{"formula": "Ir", "sg": "Fm-3m, No. 225", "case": "free-standing (111) slab, 0.22 nm thick,, 1 atomic layer, 300 K, current along [1-21]", "xc": "RPBE on rescaled r²SCAN geometries", "remark": "not checked against measurements; the relaxation wasn't fully converged", "width-normalised Sharvin conductance GSh/W [G₀/nm]": 9.42, "ballistic conductance per unit cross-sectional area [×10¹⁵ S/m²]": 3.25, "Sharvin conductance per unit area relative to the bulk value": 1.65, "σ/σ_bulk in the constant relaxation time approximation with τ = τ_bulk": 1.69, "majority-spin fraction of the ballistic conductance [%]": 31}